Simulation summary

formula & space group & system & functional & remark & result \\
\hline
InGa2Al3P6 & P3m1 & neutral Ga vacancy (site 2 of 2), 48-atom cell & PBEsol+SOC & doubtful: the moment doesn't fit the electron count, so bands are partly filled on this k-mesh & net μ$_{spin}$ per cell 1.171 μB; maximum local spin moment 0.244 μB; maximum magnitude of the site-projected orbital moment 0.001 μB \\
TiRu4Ge3 & I4/mmm & - & MACE-MPA-0 (machine-learned potential) & - & elastic constant C$_{44}$ 93.45 GPa; Hill-averaged Poisson ratio 0.323; polycrystalline longitudinal elastic wave velocity v$_{l}$ 6.396 km/s; aggregate shear-wave velocity V$_{S}$ 3.268 km/s; elastic-constant Debye temperature T$_{D}$ 452.8 K \\
Nb$_{3}$WMo$_{2}$ & Cmmm & (100) slab, 6.8 Å film & r²SCAN & doubtful: the cells may differ in a second way, such as a distortion that only some of them made, so their differences needn't come from the stated change & surface energy γ 2.9 J m-2 \\
Sr$_{2}$IrO$_{3}$ & Immm & (100) slab, 3.6 Å film & r²SCAN & - & calculated band-gap energy 0.0 eV \\